Calculated properties

| Compound | System | Theory | Remark | Thermodynamic energy threshold E_thr at 0 K [eV] |
|---|---|---|---|---|
| dissociative electron ionisation of an isolated Mo(NH2)2 molecule into Mo(NH2)⁺, neutral NH2 and 2 outgoing electrons | - | B2GP-PLYP-D3(BJ)//ωB97X-D3(BJ) | not checked against measurements | 10.39 |
| gas-phase ion-pair formation e⁻ + Hdmpd → CH3CCHC(CH2)CH3⁺ (rearranged) + CH3⁻ + e⁻ | parent molecule: 2,4-dimethyl-1,3-pentadiene | CCSD(T)//ωB97X-D3(BJ) | not checked against measurements | 10.05 |
| gas-phase ion-pair formation e⁻ + Ru(chd)(CO)3 → Ru(CO)3⁻ + chd⁺ + e⁻ | chd: 1,3-cyclohexadiene | ωB97M-V//ωB97X-D3(BJ) | not checked against measurements | 9.13 |
| gas-phase ion-pair formation e⁻ + Mo(Me-amd)2 → Mo(Me-amd)⁺ + Me-amd⁻ + e⁻ | Me-amd: N,N'-dimethylacetamidinato | ωB97M-V//ωB97X-D3(BJ) | not checked against measurements | 8.32 |
| gas-phase dissociative ionization e⁻ + Rh(EtCp) → Rh⁺ + EtCp + 2 e⁻ | - | PBE0-D3(BJ)//ωB97X-D3(BJ) | not checked against measurements; an atom's spin-orbit lowering may be too small | 10.52 |
| dissociative electron attachment to gas-phase SnCl3(NH2) yielding SnCl2(NH2)⁻ + Cl | - | PBE0-D3(BJ)//ωB97X-D3(BJ) | not checked against measurements | 0.23 |
| AsCl + O⁻ channel of DEA to gaseous AsOCl | - | PBE0-D3(BJ)//ωB97X-D3(BJ) | not checked against measurements | 3.62 |
| gas-phase dissociative ionization e⁻ + SnMe2Et → SnMe2 + C2H5⁺ + 2 e⁻ | - | r2SCAN-D4//ωB97X-D3(BJ) | not checked against measurements | 9.69 |
| dissociative electron attachment to gas-phase CHBr yielding CH⁻ + Br | - | r2SCAN-D4//ωB97X-D3(BJ) | not checked against measurements; a ground state's spin is unsure | 2.14 |
| the gas-phase ion-pair formation e⁻ + BMe2(OH2) → BMe(OH2)⁺ + CH3⁻ + e⁻ | - | B2GP-PLYP-D3(BJ)//ωB97X-D3(BJ) | not checked against measurements | 9.55 |
| reaction Mn(OH)(CO)3(g) + e⁻ → Mn(CO)3(g) + OH⁺(g) + 2e⁻ | - | ωB97M-V//ωB97X-D3(BJ) | not checked against measurements; the double hybrid and the other functionals disagree | 17.15 |
| gas-phase ion-pair formation e⁻ + SeMeCl → SeMe⁺ + Cl⁻ + e⁻ | - | PBE0-D3(BJ)//ωB97X-D3(BJ) | not checked against measurements | 7.94 |
| dissociative ionization of gaseous WI3 into WI2 + I⁺ + 2 e⁻ by electron impact | - | B2GP-PLYP-D3(BJ)//ωB97X-D3(BJ) | not checked against measurements; includes a large, rough spin-orbit shift | 13.57 |
| the gas-phase dissociative ionization e⁻ + HfHF3 → HfF3 + H⁺ + 2 e⁻ | - | r2SCAN-D4//ωB97X-D3(BJ) | not checked against measurements | 16.90 |
| the gas-phase ion-pair formation e⁻ + SiHI → SiH⁺ + I⁻ + e⁻ | - | B2GP-PLYP-D3(BJ)//ωB97X-D3(BJ) | not checked against measurements | 7.93 |
| gas-phase dissociative electron attachment e⁻ + Et2S2 → CH3CHSSCH2CH3⁻ + H | parent molecule: diethyl disulfide | PBE0-D3(BJ)//ωB97X-D3(BJ) | not checked against measurements | 2.37 |
| dissociative ionization of gaseous RuF5 into RuF4 + F⁺ + 2 e⁻ by electron impact | - | B2GP-PLYP-D3(BJ)//ωB97X-D3(BJ) | not checked against measurements | 19.96 |
| gas-phase dissociative ionization e⁻ + TiF4(NHMe2) → TiF4⁺ + HNMe2 + 2 e⁻ | - | r2SCAN-D4//ωB97X-D3(BJ) | not checked against measurements | 15.28 |
| gas-phase dissociative electron attachment e⁻ + ZnMe(NCO) → Zn(NCO)⁻ + CH3 | - | B2GP-PLYP-D3(BJ)//ωB97X-D3(BJ) | not checked against measurements | 1.04 |
| gas-phase dissociative electron attachment e⁻ + HNsBu2 → CH3CH2CH(CH3)NHC(CH3)CH2CH3 + H⁻ | parent molecule: di-sec-butylamine | PBE0-D3(BJ)//ωB97X-D3(BJ) | not checked against measurements | 3.03 |
| gas-phase dissociative ionization e⁻ + AlMe2(CH2SiMe3) → AlMe(CH2SiMe3) + CH3⁺ + 2 e⁻ | - | PBE0-D3(BJ)//ωB97X-D3(BJ) | not checked against measurements | 13.38 |
| gas-phase dissociative electron attachment e⁻ + GePhCl3 → GePhCl2 + Cl⁻ | - | B2GP-PLYP-D3(BJ)//ωB97X-D3(BJ) | not checked against measurements | 0.45 |
| gas-phase dissociative electron attachment e⁻ + Ta(NtBu)F → TaF⁻ + NtBu | - | B2GP-PLYP-D3(BJ)//ωB97X-D3(BJ) | not checked against measurements | 5.69 |
| gas-phase dissociative electron attachment e⁻ + SiMe2Br2 → SiMe2Br + Br⁻ | - | CCSD(T)//ωB97X-D3(BJ) | not checked against measurements | 0.87 |